Computed values

compound & symmetry & theory & main component V$_{zz}$ of the EFG tensor at Al [×10²¹ V/m²] & (V$_{xx}$ − V$_{yy}$)/V$_{zz}$ at the Al site & magnitude of e²qQ/h at the Al site [MHz] & highest Al NQR frequency [MHz] & main component V$_{zz}$ of the EFG tensor at Sn [×10²¹ V/m²] & (V$_{xx}$ − V$_{yy}$)/V$_{zz}$ at the Sn site \\
\hline
BaAlSn & #194 & DFT-r2SCAN & 0.48 & 0.00 & 1.70 & 0.511 & -3.70 & 0.00 \\